Calculated properties

r²SCAN+rVV10 predicts that the band of the umbrella of CH3 bonded to N (mixed with the antisymmetric deformation of CH3 bonded to N; 7 modes per cell) at the reacting site after the step Ti(NMe2)4 → Ti(NMe2)3* + NMe2* on clean Ir(111) surface (1.0 nm² cell) (remark: not checked against measurements; the product may have lower forms) has an IR band intensity per simulation cell (electric field along the surface normal) of 1.5 km/mol.
DFT (r2SCAN) gives Sb at the coincidence interface of Cu(111) with Ru(0001) (one solute atom per 0.72 nm², matched at 13:12 surface cells, rotated by 16.1°, Ru strained by -2.7% and -2.7%) (remark: not checked against measurements; an idealized interface, with no sites tried inside the Ru; the conductor would break within itself first) a surface segregation energy of the solute at the Ru fracture surface relative to a substitutional site in bulk Cu (negative = favorable) of -2.41 eV.
hybrid DFT (HSE06) predicts that Ga on Al's site next to interstitial Cu in α-Al2O3 (space group R-3c) (charge +3, spin 1, about C1 symmetry, nucleus: O with 1 Cu at 1.90 Å, 3 Al at 1.90 to 2.11 Å and 1 Ga at 2.20 Å, 1.9 Å from the atom with the most spin) has a net p-electron spin within the atom's projector augmented-wave sphere of 0.144 electrons.
DFT (r2SCAN) gives an O atom (bonded to 1 In and 2 Ga; 3.69 Å from the defect) at interstitial H (charge -1; as a hydroxyl; nearest metals Ga at 2.3 Å, Ga at 2.5 Å, In at 2.5 Å, In at 3.2 Å and In at 3.2 Å) in amorphous In-Ga oxide (In:Ga = 1:1) (remark: such values missed their lab check; a learned potential made the glass; metals trap two of the electrons, and in HSE06 such forms are almost never as stable as charge +1; includes a lasting rearrangement of the glass) a C_Q(¹⁷O) of 4.49 MHz and an EFG asymmetry parameter η of 0.60.
HSE06 at r²SCAN's lattice gives Zr replacing Al complexed with interstitial N in w-AlN (charge -2, Cs symmetry, local vibrational mode: the 2nd highest of 3, mostly of atoms other than the defect's N) a vibrational wavenumber in the harmonic approximation using a cell with 72 sites and a single k point of 1022 cm^-1.
DFT (r2SCAN) gives vacancy-mediated Mo diffusion in ScAl (space group Pm-3m) (on Al's site, paired with a vacancy of Al, rich limits set by the pure elements or spontaneous vacancies, ignoring other compounds) (remark: this method missed its lab check; the whole cell distorts, so it may depend on the cell's size; an upper bound; diffusion in real samples may be far faster) an E$_{a}$ for diffusion, equilibrium c$_{v}$, Sc-rich of 3.52 eV and an E$_{a}$ for diffusion, equilibrium c$_{v}$, Al-rich of 4.51 eV.
DFT (r2SCAN) gives Os migration by the vacancy mechanism in TiB2 (space group P6/mmm) (on Ti's site, paired with a vacancy of Ti) (remark: not checked against measurements; activation energies built on it missed their lab check) a migration barrier within the (001) plane of 5.88 eV, an upper bound on the barrier to 3D long-range migration, E$_{m}$ of 9.07 eV and a highest saddle-point energy for solute jumps, relative to the most stable solute–vacancy pair of 5.88 eV.
optB88-vdW//rev-vdW-DF2 predicts that cyclo[C(CH$_{2}$O)CHCHCHCH]_ads → cyclo[C(CH$_{2}$)CHCHCHCH]_ads + O_ads at the platinum (111) surface (remark: the same calculation in rev-vdW-DF2 missed its lab check) has a transition-state energy relative to the adsorbed reactant of 0.84 eV.
DFT-PBEsol gives hydrogen interstitial at the coincident-site interface joining IrAl(110) to the O-terminated α-quartz-type SiO$_{2}$(0001) face (one solute atom per 1.27 nm², matched at 10:6 surface cells, rotated by 0°, SiO2 strained by 1.4% and -0.6%) (remark: the same calculation in r2SCAN missed its lab check; an idealized interface, with no sites tried inside the SiO2; the partner has distorted; the fracture surfaces are metastable; the conductor would break within itself first; the bare oxygen-rich face may have a lower form) a Rice-Wang strengthening energy per solute atom (positive = strengthening, negative = embrittling), solute remaining on the IrAl surface of 0.14 eV.
binary-encounter-Bethe (BEB) theory on G0W0 levels//ωB97X-D3(BJ) predicts that gaseous SiCl2(NEt2) (name: dichloro(diethylamido)silicon) (remark: not checked against measurements) has a position of the maximum in the electron ionisation cross-section of 70 eV.
binary-encounter-Bethe (BEB) theory on G0W0 levels//ωB97X-D3(BJ) predicts that gaseous Ge(vinyl) (name: vinylgermanium) (remark: not checked against measurements) has a position of the maximum in the electron ionisation cross-section of 58 eV.
r²SCAN+rVV10 + harmonic transition-state theory on rescaled r²SCAN geometries and vibrations gives migration of the O interstitial in RuTi (space group Pm-3m) (under 1 bar each of H2O and H2, as if the solution stayed dilute and no compound formed) (remark: not checked against measurements) a log₁₀ of the permeability Φ (atoms m⁻¹ s⁻¹) at 100 °C of -13.8, a log₁₀ of the permeability Φ (atoms m⁻¹ s⁻¹) at 400 °C of 1.6 and a log₁₀ of the permeability Φ (atoms m⁻¹ s⁻¹) at 800 °C of 8.9.
DD-r²SCAN gives a vacancy of O next to a vacancy of O in α-quartz SiO2 (space group P3221) (net spin 1 μB at charge +1 and 0 μB at charge 0, in a metastable form at charge +1) (remark: one charge is never the lowest (negative U); such values missed their lab check) a vertical luminescence energy for conduction-band electron capture, initial defect charge +1 of 4.82 eV, a vertical photoionisation energy for electron release from charge state 0 of 9.24 eV, a vertical PL energy, valence band hole captured by the defect at q = 0 of 1.34 eV and a vertical photoionization energy for hole emission from charge state +1 of 5.76 eV.
hybrid DFT (HSE06) predicts that indium vacancy with 3 incorporated hydrogen atoms near the interface of amorphous HfO$_{2}$ on amorphous In$_{2}$O$_{3}$ (3.0 Å into the amorphous In2O3 from interface 1) (remark: one site in one model) has a net spin magnetic moment in charge state +6 of 0.00 Bohr magnetons.
LAK on r²SCAN geometries gives an In atom (bonded to 6 O; to 5 O without the defect; 2.38 Å from the defect) at interstitial H (charge -1; as a hydroxyl; nearest metals In at 2.4 Å, In at 2.6 Å, In at 2.6 Å, In at 2.9 Å and In at 2.9 Å) in amorphous In2O3 (remark: such values missed their lab check, which had only other elements; a learned potential made the glass; it may ionize in a larger cell; metals trap two of the electrons, and in HSE06 such forms are almost never as stable as charge +1; includes a lasting rearrangement of the glass) a nuclear quadrupole interaction constant C_Q(¹¹⁵In) of 293 MHz.
HSE06 on r²SCAN geometries gives a Ga atom (bonded to 5 O; 3.45 Å from the defect) at an O vacancy holding one H (charge -1; as H on metal; the missing O was bonded to 1 In and 2 Ga; nearest metals In at 1.8 Å, Ga at 2.0 Å, Ga at 2.2 Å, Ga at 3.3 Å and Ga at 3.5 Å) in a-In-Ga-O (cation ratio In:Ga = 1:5) (remark: such values missed their lab check; a learned potential made the glass; metals trap two of the electrons, and in HSE06 such forms are almost never as stable as charge +1) a ⁷¹Ga quadrupole coupling constant (C_Q) of 16.3 MHz.
r²SCAN on r²SCAN+rVV10 geometries gives a Cl atom (bonded to W; accepting an H bond from O; one of 2 alike) of intact adsorbed WCl6 on hydroxylated (-111) surface of monoclinic HfO$_{2}$ with 2.3 terminal and 2.3 bridging OH groups per nm² (coverage 0.76 per nm²) (remark: at best metastable, as a reacted form is lower; a bond of the surface opens) a Cl Bader charge (ground state) of -0.45 e.
PBE0-D3(BJ)/SMD//B3LYP-D4 gives the In-O hydrolysis step in acidic wet etching of In$_{2}$O$_{3}$ (modeled by the InCl$_{2}$(H$_{2}$O)-OIn(OH)$_{2}$(H$_{2}$O) cluster) with aqueous H$_{3}$O⁺ (3 further explicit waters, etchant at 1 mol/L, hydrolysis) (remark: this method missed its lab check; the change with temperature is unreliable; the metal has fewer neighbors than in many solids, so may react far more easily than its film; the metal may hold too few waters; ωB97M-V's barriers on metals are below measured ones; forms with a further bridge, which can be much lower, were left out) a decadic logarithm of the Eyring–Polanyi rate per bond in s⁻¹ at 80 °C with etchant at 1 mol dm⁻³ of 8.0 and a decadic logarithm of the Eyring–Polanyi rate per bond in s⁻¹ at 160 °C with etchant at 1 mol dm⁻³ of 8.7.
harmonic transition-state theory on RPBE//rev-vdW-DF2 predicts that the reaction Co(iPr-amd)2* → Co(CH3CH(CH2)NC(CH3)NCH(CH3)CH3)(iPr-amd)* + H* on Co/Si-terminated CoSi(100) precovered with 0.6 iPr-amd per nm² (1.56 nm² cell, iPr-amd: N,N'-diisopropylacetamidinate) (remark: the barrier may be far too high, as the path may not begin at the reactant's lowest pose; may be too fast, as any rise to the separated fragments isn't counted; may be bound too weakly, as this method favours another spin) has a log10(reaction probability per collision from the gas) at 300 °C, site blocking by the layer ignored of -45.4.
harmonic transition-state theory on optB88-vdW//rev-vdW-DF2 gives the reaction Zr(CH3O)* + H* → Zr* + CH3OH* on Si-terminated ZrSi2(021) (axes c < a < b) (remark: the same calculation in rev-vdW-DF2 missed its lab check on barriers; the path's real top is probably higher; only an estimate, as no saddle converged) a log10 of the forward reaction rate per site in s⁻¹ at unit coverages and 200 °C of -12.3, a log10 of the forward reaction rate per site in s⁻¹ at unit coverages and 300 °C of -7.7, a log10 of the forward reaction rate per site in s⁻¹ at unit coverages and 400 °C of -4.5 and a common logarithm of the rate constant of the back reaction in s⁻¹ per site, at 300 °C and unit coverages of 11.2.
ωB97M-V/SMD//B3LYP-D4 with no outer waters and a literature proton hydration energy predicts that the aqueous acid–base equilibrium [Au(C$_{2}$H$_{3}$O$_{2}$)(H$_{2}$O)] ⇌ H⁺ + [Au(C$_{2}$H$_{3}$O$_{2}$)(OH)]⁻ (ligand, in any protonation state: acetate) (remark: this method missed its lab check; the method's mean absolute error on like measurements is 4.1 log units) has a pKa (25 °C) of 3.9 and a standard reaction free energy ΔG° at 25 °C of 22.2 kJ mol⁻¹.
HISS + one-dimensional multiphonon theory with HSE06 coupling gives Fe on Al's site in rhombohedral LaAlO3 (space group R-3c) (net spin 3 μB at charge +2 and 2 μB at charge +1) (remark: the spin is unsure; such values missed their lab check badly, and real capture can be far faster) a direct non-radiative multiphonon capture cross-section for holes at room temperature, defect initially in charge state +1 of 6.3e-18 cm².
RPBE on rescaled r²SCAN geometries predicts that cleavage along a (0001) plane doped with Cu at Ru sites in Ru (space group P6$_{3}$/mmc) (15.79 Cu per nm² or 1 per primitive cell of the plane, neutral cell, cut between atomic planes 2.13 Å apart) (remark: the same calculation in r2SCAN missed its lab check) has a segregation energy per Cu atom from the bulk to the relaxed fracture surface (negative for an embrittler) of -0.72 eV and a relaxed (W$_{sep}$ − W$_{sep}$,pure)/W$_{sep}$,pure of -37.4 %.
PW6B95-D3(BJ)//ωB97X-D3(BJ) gives the reactant complex of the gas-phase oxidative addition Ru(dmbd)(CO)2 + H2S → RuH(dmbd)(SH)(CO)2 (singlet; dmbd: 2,3-dimethylbutadiene) (remark: not checked against measurements) a relative enthalpy at 298 K (vs. separated reactants) of -84.5 kJ mol⁻¹.